Calculated properties

| Crystal | Space group | System | Functional | Remark | Result |
|---|---|---|---|---|---|
| diamond cubic Si | Fd-3m | Sn on Si's site next to Te on Si's site, charge +1, spin 1/2, about C3v symmetry, nucleus: Sn with 3 Si at 2.51 to 2.52 Å and 1 Te at 2.83 Å, part of the defect, 4.35 Å from the atom with the most spin | PBEsol on HSE06 geometries | probably depends on the cell's size | spin-up minus spin-down electron count in the atom's Voronoi cell 0.037 electrons |
| monoclinic hafnium(IV) oxide | - | W–O defect pair (W_Hf–Oᵢ), charge -1, spin 1/2, about C1 symmetry, nucleus: Hf with 7 O at 2.03 to 2.32 Å, 3.4 Å from the atom with the most spin, mean of 2 alike | PBEsol on HSE06 geometries | - | spin-up minus spin-down electron count in the atom's Voronoi cell 0.003 electrons |
| monoclinic zirconium(IV) oxide | - | Nb substitutional on Zr (Nb_Zr), charge -1, spin 1, about C1 symmetry, nucleus: Nb with 7 O at 2.11 to 2.28 Å, part of the defect and with the most spin | PBEsol on HSE06 geometries | - | spin-up minus spin-down electron count in the atom's Voronoi cell 1.244 electrons |
| 3C-carborundum | F4̄3m | Al–C defect pair (Al_Si–C_Si), 3C polytype, charge 0, spin 1/2, about Cs symmetry, nucleus: Si with 4 C at 1.86 to 1.94 Å, 1.94 Å from the atom with the most spin, mean of 2 alike | PBEsol on HSE06 geometries | - | spin-up minus spin-down electron count in the atom's Voronoi cell 0.008 electrons |
| zinc blende gallium monophosphide | F4̄3m | O–S defect pair (O_P–S_P), charge +1, spin 1/2, about Cs symmetry, nucleus: P with 4 Ga at 2.36 to 2.37 Å, 9.81 Å from the atom with the most spin | HSE | this charge is never the stable one | spin-up minus spin-down electron count in the atom's Voronoi cell 0.003 electrons; l = 1 component of the spin population in the atom's PAW sphere 0.002 electrons |
| wurtzite gallium mononitride | P6₃mc | F–Fe defect pair (F_N–Fe_Ga), charge +1, spin 2, about Cs symmetry, nucleus: Fe with 3 N at 1.94 to 1.95 Å, part of the defect and with the most spin | HSE | - | spin-up minus spin-down electron count in the atom's Voronoi cell 3.639 electrons; l = 0 projected spin population in the atom's PAW sphere 0.017 electrons; l = 1 component of the spin population in the atom's PAW sphere 0.063 electrons; d contribution to the site's PAW-sphere spin magnetisation 3.478 electrons |
| β-trisilicon tetranitride | P6₃/m | Si–Si defect pair (Si_N–Si_N), charge -1, spin 1/2, on the N site with 3 Si at a mean 1.73 Å and the N site with 3 Si at a mean 1.73 Å, about C1 symmetry, nucleus: Si with 4 Si at 2.17 to 2.25 Å, part of the defect, 2.17 Å from the atom with the most spin | r2SCAN on HSE06 geometries | this charge is never the stable one | spin-up minus spin-down electron count in the atom's Voronoi cell 0.034 electrons |
| HfZrO₄ (hafnium zirconate) | Pc | La–Sc defect pair (La_Zr–Sc_Hf), polar orthorhombic phase, Hf and Zr in alternate (001) planes, charge -1, spin 1/2, about C1 symmetry, nucleus: Sc with 7 O at 2.03 to 2.40 Å, part of the defect, 2.09 Å from the atom with the most spin | HSE | this charge is never the stable one | spin-up minus spin-down electron count in the atom's Voronoi cell -0.011 electrons; l = 0 projected spin population in the atom's PAW sphere -0.002 electrons; l = 1 component of the spin population in the atom's PAW sphere -0.002 electrons; d contribution to the site's PAW-sphere spin magnetisation -0.010 electrons |
| α-aluminum(III) oxide | - | La–La defect pair (La_Al–La_Al), charge -1, spin 1/2, about C1 symmetry, nucleus: La with 9 O at 2.17 to 3.02 Å, part of the defect, 3.29 Å from the atom with the most spin | r2SCAN on HSE06 geometries | - | spin-up minus spin-down electron count in the atom's Voronoi cell 0.273 electrons |
| zinc blende gallium monoarsenide | F4̄3m | Sn–H defect pair (Sn_Ga–Hᵢ), charge +1, spin 1/2, about C3v symmetry, nucleus: Ga with 4 As at 2.45 to 2.47 Å, 4.09 Å from the atom with the most spin, mean of 3 alike | DD-PBE0 on HSE06 geometries | this charge is never the stable one | spin-up minus spin-down electron count in the atom's Voronoi cell 0.019 electrons |
| tetragonal HfSiO₄ (hafnium(IV) silicate) | I4₁/amd | F–Ti defect pair (F_O–Ti_Hf), charge 0, spin 1/2, about Cs symmetry, nucleus: O with 1 Si at 1.62 Å, 1 Ti at 2.01 Å and 1 Hf at 2.21 Å, 2.01 Å from the atom with the most spin | r2SCAN on HSE06 geometries | - | spin-up minus spin-down electron count in the atom's Voronoi cell 0.014 electrons |